Simulation summary

| Compound | Symmetry | System | Method | Remark | Result |
|---|---|---|---|---|---|
| ditantalum silicide | I4/mcm | - | PBEsol | - | electronic DOS in a window of about ±0.2 eV centered on the Fermi energy 0.558 states/eV per atom |
| UV2 | Fd-3m | +3% uniaxial strain along [001] | r2SCAN+SOC | - | electronic DOS in a window of about ±0.2 eV centered on the Fermi energy 1.820 states/eV per atom; E_strain 7.512 meV per atom; uniaxial normal stress (compression negative) 4.814 GPa |
| Al2CuGeO5 | P3m1 | - | BEEF-vdW | doubtful: the cells may be in different spin or electronic states, so their differences needn't come from the stated change | electronic DOS in a window of about ±0.2 eV centered on the Fermi energy 0.411 states/eV per atom |
| AlMo5W4 | P4/mmm | - | LDA | - | electronic DOS in a window of about ±0.2 eV centered on the Fermi energy 0.702 states/eV per atom |
| Ir2LaZn2 | I4/mmm | under +1.8% shear between [100] and [001] | HISS | - | electronic DOS in a window of about ±0.2 eV centered on the Fermi energy 0.279 states/eV per atom; E_strain 0.513 meV per atom; shear stress component 0.449 GPa |
| HfS2Se2V | P-3m1 | - | LDA | - | electronic DOS in a window of about ±0.2 eV centered on the Fermi energy 0.392 states/eV per atom; spin polarization near the Fermi level 12.86 %; largest local magnetic moment (spin contribution) 0.731 μB |
| CuSe6Y3 | P-1 | ε = +3% along [001], all other strain components zero | PBEsol | - | electronic DOS in a window of about ±0.2 eV centered on the Fermi energy 0.243 states/eV per atom; E_strain 5.624 meV per atom; uniaxial normal stress (compression negative) 2.369 GPa |
| RuCo5 | Cmmm | - | r2SCAN | - | electronic DOS in a window of about ±0.2 eV centered on the Fermi energy 0.752 states/eV per atom; spin polarization near the Fermi level -47.35 %; largest local magnetic moment (spin contribution) 1.900 μB |